{"compound": "GaRh₅Ta₄", "space_group": "Pmmm", "method": "r²SCAN", "Bader volume averaged over Ta sites [Å³]": 13.6, "Bader volume averaged over Rh sites [Å³]": 17.2, "Bader volume averaged over Ga sites [Å³]": 12.6}
{"compound": "AlNi₈Pt₆", "space_group": "P1̄", "method": "r²SCAN", "Bader volume averaged over Ni sites [Å³]": 10.5, "Bader volume averaged over Pt sites [Å³]": 17.2, "Bader volume averaged over Al sites [Å³]": 4.8}
{"compound": "Ta₃V₈W", "space_group": "P3m1", "method": "r²SCAN", "Bader volume averaged over Ta sites [Å³]": 17.5, "Bader volume averaged over V sites [Å³]": 12.8, "Bader volume averaged over W sites [Å³]": 21.5}
{"compound": "Ni₂SnTb₂", "space_group": "Immm", "method": "r²SCAN", "Bader volume averaged over Tb sites [Å³]": 17.8, "Bader volume averaged over Ni sites [Å³]": 18.4, "Bader volume averaged over Sn sites [Å³]": 26.8}
{"compound": "Ba₂Ga₅Zn₃", "space_group": "Ibam", "method": "r²SCAN", "Bader volume averaged over Ba sites [Å³]": 26.0, "Bader volume averaged over Zn sites [Å³]": 19.4, "Bader volume averaged over Ga sites [Å³]": 21.9}
{"compound": "AsNiO₂", "space_group": "R3̄m", "method": "r2SCAN+U", "Bader volume averaged over Ni sites [Å³]": 8.2, "Bader volume averaged over As sites [Å³]": 15.7, "Bader volume averaged over O sites [Å³]": 10.9}
{"compound": "Ba3YTi2O8", "space_group": "P-1", "method": "r2SCAN+U", "Bader volume averaged over Ba sites [Å³]": 23.2, "Bader volume averaged over Y sites [Å³]": 11.9, "Bader volume averaged over Ti sites [Å³]": 9.4, "Bader volume averaged over O sites [Å³]": 14.5}
{"compound": "Ga₂Pt₅", "space_group": "Pnma", "method": "r²SCAN", "Bader volume averaged over Pt sites [Å³]": 17.0, "Bader volume averaged over Ga sites [Å³]": 9.9}
{"compound": "Rh₂ScZn", "space_group": "P4/mmm", "method": "r²SCAN", "Bader volume averaged over Sc sites [Å³]": 9.4, "Bader volume averaged over Rh sites [Å³]": 18.7, "Bader volume averaged over Zn sites [Å³]": 12.0}
{"compound": "MnPd₈Sn₂", "space_group": "Immm", "method": "r²SCAN", "Bader volume averaged over Mn sites [Å³]": 11.3, "Bader volume averaged over Pd sites [Å³]": 17.2, "Bader volume averaged over Sn sites [Å³]": 15.6}
{"compound": "BCaF₅", "space_group": "C2/c", "method": "r²SCAN", "Bader volume averaged over Ca sites [Å³]": 12.2, "Bader volume averaged over B sites [Å³]": 1.0, "Bader volume averaged over F sites [Å³]": 17.5}
{"compound": "Pt₂Sn₃Sr₃", "space_group": "C2/m", "method": "r²SCAN", "Bader volume averaged over Sr sites [Å³]": 20.5, "Bader volume averaged over Pt sites [Å³]": 28.5, "Bader volume averaged over Sn sites [Å³]": 36.2}